rev-vdW-DF2 predicts that the band of the N-H stretch of weakly hydrogen-bonded NH bonded to two Si (one mode per cell) at the reacting site after the step N-H* + HfCl4 → N-HfCl3* + HCl on (0001) face of beta-Si3N4 carrying 6.0 NH2 sites and 6.0 NH sites per nm² (computational cell 1.5 nm² in area) (remark: not checked against measurements; the product may have lower forms) has an out-of-plane IR intensity per cell of 12 km/mol.
GGA-PBEsol predicts that the band of the bend of OH bonded to Si (the highest in wavenumber of 3 such; one mode per cell) at the reacting site after the step O-Ru(C5H5)(CO)2* + H2O → O-Ru(OH)(CO)2* + CpH (earlier: RuCpEt(CO)2 binds at O-H and loses Et as C2H6) on α-cristobalite SiO2(101) surface with 4.9 single silanol groups per nm² (computational cell 1.6 nm² in area) (remark: not checked against measurements; the product may have lower forms) has an out-of-plane IR intensity per cell of 1.3 km/mol.